According to HSE06 ΔSCF on r²SCAN geometries, a nitrogen atom occupying an oxygen lattice site in cubic Sc2O3 (space group Ia-3) (charge -1, atom: Sc with 1 N at 2.07 Å and 5 O at 2.10 to 2.20 Å, 2.1 Å from the defect) (remark: such values missed their lab check, which had only other elements) has a ΔE_B(Sc 2p) relative to the same site in the perfect lattice of -1.10 eV and a Sc 2p core-level binding energy shift relative to the average over Sc sites in the perfect crystal of -1.13 eV.